According to HSE06, HgZn4Te5 in I-4m2 (+2.4% shear strain between [100] and [001]) has a lowest optical phonon at the zone centre (negative if imaginary) of 27.78 cm⁻¹.

According to SevenNet-l3i5 (machine-learned potential), HfZr2VN4 in Pmmm, No. 47 has a formation energy of -1.50 eV/atom.

At the PET-MAD-S 1.6 (machine-learned potential) level, B4AlPSb4 in R3m, No. 160 shows a formation energy of 0.28 eV/atom.

At the r2SCAN level, CaGa2Se2Te2 in Cccm, No. 66 (remark: without LO-TO splitting) shows a highest zone-center phonon of 268 cm-1.

According to r2SCAN, SrMgPd2 in R-3m, No. 166 has a volume of 23.2 Å³/atom.

At the HSE06 level, InPOS3 in P1 shows a volume of 23.7 Å³/atom.

According to HSE06, GaPbIO6 in P312, No. 149 ((0001) biaxial strain, ε = -0.5%) has a calculated band gap of 3.13 eV.

According to PBEsol, Fr2Ga2Bi2O in C2/m, No. 12 has a bulk modulus of 22 GPa.

At the r2SCAN level, LaCoSi in I4_1md, No. 109 (in the LaPdSi lattice) shows a calculated band gap of 0.00 eV.

According to WC, ScMo5 in C2/m (at 12 GPa) has a density of states within about 0.2 eV of the Fermi level of 0.656 states/eV per atom.

According to LDA, ordered Sn0.5Ge0.5 in C2/m, No. 12 has a density of states within about 0.2 eV of the Fermi level of 0.017 states/eV per atom.

According to PBEsol, Cu2HgGeSe2Te2 in Fmm2, No. 42 has a lowest optical phonon at the zone centre (negative if imaginary) of 30.88 cm⁻¹, a mean lattice thermal conductivity at 300 K of 1.859 W/(m K) and a mean lattice thermal conductivity at 300 K with a single isotope of each element of 1.875 W/(m K).